Simulation summary

Calculations on wurtzite-type GaN doped with zinc on 8.33% of the cation sites and oxygen on 8.33% of the anion sites (zero stress, single Ga₄₄Zn₄N₄₄O₄ SQS, homogeneous polarization switching via the nonpolar h-BN-like phase) with r²SCAN (remark: the same calculation in r2SCAN+rVV10 missed its lab check; real films switch at far lower fields) yield a homogeneous-switching coercive field from the path's steepest slope, forward of 37.4 MV/cm and a backward intrinsic coercive field (maximum-slope estimate from the switching path) of 37.7 MV/cm.
Calculations on Al,Ti-codoped polar orthorhombic (Pca2_1) Hf₀.₅Zr₀.₅O₂ with Al on 12.5% and Ti on 6.25% of the cation sites and compensating vacancies on 3.12% of the O sites (stress-free cell, one SQS of composition Hf₁₃Zr₁₃Al₄Ti₂O₆₂, uniform +P to -P reversal, polar ↔ spacer layers) with GGA-PBEsol (remark: the same calculation in r2SCAN+rVV10 missed its lab check; a more distorted form of the stress-free polar phase is lower; real films switch at far lower fields) yield a homogeneous-switching coercive field from the path's steepest slope, forward of 10.8 MV/cm and a backward intrinsic coercive field (maximum-slope estimate from the switching path) of 7.0 MV/cm.
Calculations on polar orthorhombic ZrO₂ (space group 29) with cation-site Sb at 6.25% and compensating O vacancies on 1.56% of the O sublattice (stress-free cell, one SQS of composition Zr₃₀Sb₂O₆₃, uniform +P to -P reversal, polar ↔ spacer layers) with r2SCAN+rVV10 (remark: this method missed its lab check; real films switch at far lower fields) yield a homogeneous-switching coercive field from the path's steepest slope, forward of 11.9 MV/cm and a backward intrinsic coercive field (maximum-slope estimate from the switching path) of 8.1 MV/cm.
Calculations on polar orthorhombic HfO₂ (space group 29) with cation-site Mn at 6.25% and compensating O vacancies on 3.12% of the O sublattice (stress-free cell, one SQS of composition Hf₃₀Mn₂O₆₂, uniform +P to -P reversal, polar ↔ spacer layers) with r²SCAN (remark: the same calculation in r2SCAN+rVV10 missed its lab check; real films switch at far lower fields) yield a homogeneous-switching coercive field from the path's steepest slope, forward of 14.4 MV/cm and a backward intrinsic coercive field (maximum-slope estimate from the switching path) of 9.4 MV/cm.
With r2SCAN+rVV10, we obtain for polar orthorhombic (Pca21) HfO₂ ((111)-oriented film under 0% epitaxial (biaxial) strain, coherent switching in which polar and spacer layers interchange) (remark: this method missed its lab check; another path to the same state is lower; real films switch at far lower fields) a homogeneous-switching coercive field from the path's steepest slope, forward of 17.1 MV/cm and a backward intrinsic coercive field (maximum-slope estimate from the switching path) of 17.0 MV/cm.
With r²SCAN, we obtain for wurtzite AlN with 8.33% B and 8.33% Lu on the cation sublattice (zero stress, single Al₄₀B₄Lu₄N₄₈ SQS, homogeneous polarization switching via the nonpolar h-BN-like phase) (remark: the same calculation in r2SCAN+rVV10 missed its lab check; real films switch at far lower fields) a homogeneous-switching coercive field from the path's steepest slope, forward of 29.8 MV/cm and a backward intrinsic coercive field (maximum-slope estimate from the switching path) of 32.2 MV/cm.
Calculations on wurtzite ZnO doped with 33.3% Mg on the cation sites (+1% biaxially strained (0001) film, disorder represented by a single Zn₃₂Mg₁₆O₄₈ SQS, concerted polarization flip through the flat-layered hexagonal structure) with GGA-PBEsol (remark: the same calculation in r2SCAN+rVV10 missed its lab check; real films switch at far lower fields) yield a homogeneous-switching coercive field from the path's steepest slope, forward of 18.5 MV/cm and a backward intrinsic coercive field (maximum-slope estimate from the switching path) of 18.6 MV/cm.
With GGA-PBEsol, we obtain for polar orthorhombic (Pca21) ZrO2 with La on 12.5% of the cation sites, Ge on 6.25% of the cation sites and compensating vacancies on 3.12% of the O sites (stress-free, one quasi-random Zr26La4Ge2O62 cell, uniform polarization reversal with oxygen crossing the cation planes, through Pbcm) (remark: the same calculation in r2SCAN+rVV10 missed its lab check; the polar phase is strongly distorted; a more distorted form of the stress-free polar phase is lower; includes an atom's hop to another site; real films switch at far lower fields) a homogeneous-switching coercive field from the path's steepest slope, forward of 19.5 MV/cm and a backward intrinsic coercive field (maximum-slope estimate from the switching path) of 29.9 MV/cm.